r2SCAN+D3(BJ) gives C12H8AuN5O3 (C2, #5) an avg. NN distance at the Au site (2 neighbors) of 2.020 Å.
DFT-r2SCAN predicts that AuAs3O8 (C2/m, #12) (remark: doubtful) has an avg. NN distance at the Au site (2 neighbors) of 2.024 Å.
DFT-HSE06 gives RbKAuAs (P2_1/m, #11) an avg. NN distance at the Au site (2 neighbors) of 2.501 Å.